DFT results

According to PBEsol, yttrium fluorosulfide (#62) (-2% biaxial strain parallel to (001)) has an ε$_{s}$ of 11.6.

According to LDA, VCsTe$_{2}$ (#15) (remark: doubtful: it includes the strain energy of another functional's geometry) has a ΔE$_{f}$ of -0.54 eV/atom.